| Formula | Symmetry | Functional | Result |
|---|---|---|---|
| Ta2FeRu5B2 | P4/mbm | r2SCAN | product of resistivity and electron mean free path along the least favourable axis 45.1 ×10⁻¹⁶ Ω m² |
| KBiCrCl6 | C2/c | r2SCAN+U+rVV10 | effective mass of electrons at an angle of 18° to the normal of the (100) plane 5.0 mₑ; electron effective mass along the b axis 6.1 mₑ; effective mass of electrons at an angle of 18° to the crystallographic c axis 19 mₑ |